crystal & space group & method & result \\
\hline
Ta$_2$Nb$_6$Ge(2-1-13) surface & R-3 & DFT-r2SCAN & surface energy 2.24 J/m^2 \\
BaSrTiF$_6$ & P2$_1$/m & r2SCAN+U & calculated energy gap 1.40 eV \\
CdBeO$_2$ & Pca2$_1$ & PET-MAD, harmonic, on a structure that the potential relaxed and DFT didn't & lowest Γ-point optical phonon frequency from a machine-learned potential (negative if imaginary) 27 1/cm; highest zone-centre mode wavenumber from an ML force field neglecting LO/TO splitting 996 1/cm; phonon ω$_{min}$ over cell-doubling q (ML potential, < 0 if imaginary) 14 1/cm; wavenumber of the largest imaginary mode from a machine-learned force field (written as negative, 0 if absent) 0 1/cm; maximum phonon frequency (machine-learning potential) 1012 1/cm; MLIP-predicted mean phonon wavenumber 420 1/cm \\
BaCaS$_2$ & R-3m & DFT-r2SCAN & density ρ 3.60 g/cc; formation energy with respect to competing phases 55 meV atom⁻¹; crystal binding energy relative to isolated atoms 4.90 eV per atom \\